| crystal | functional | remark | Ea relative to separately adsorbed reactants [eV] |
|---|---|---|---|
| surface reaction between Al(CH3)3F* and MoOF3* giving Al(CH3)2F* and MoO(CH3)F3* on molybdenum (110) | RPBE//rev-vdW-DF2 | a lower minimum lies just before the saddle; only an estimate, as no saddle converged; further bonds break past the saddle | 0.99 |
| the reaction cyclo[C(C(CH2)2)CH(O)CHC(C)CHCH]* + O* → cyclo[C(C(CH)(CH2))CH(O)CHC(C)CHCH]* + OH* on Ru(0001) | optB88-vdW//rev-vdW-DF2 | the same calculation in rev-vdW-DF2 missed its lab check | 2.07 |